r2SCAN gives monoclinic Cd₂TeSe [Cm] (ε = +3% along [010], all other strain components zero) an effective mass of electrons of 0.09 m0.